Computed values

crystal; space group; theory; mean Bader charge (K) [e]; mean Bader charge (Zn) [e]; mean Bader charge (As) [e]
As₃KZn₄; R3̄m; r²SCAN; 0.78; 0.57; -1.02